First-principles data

Compound	Space group	Functional	Overall uniaxial spin fraction at the valence band maximum in r²SCAN [%]	Spin splitting at the bottom of the conduction band with the r2SCAN meta-GGA [meV]	r2SCAN k-linear spin-splitting coefficient at the CBM [eV Å]	r2SCAN Rashba fraction of the CBM spin texture [%]	Fraction of the CBM spin texture along a single axis (r2SCAN) [%]	Overall uniaxial spin fraction at the conduction band minimum in r²SCAN [%]
Ag<sub>2</sub>BeSiTe<sub>4</sub>	I-4	r2SCAN with spin-orbit coupling	50	5	0.26	76	73	47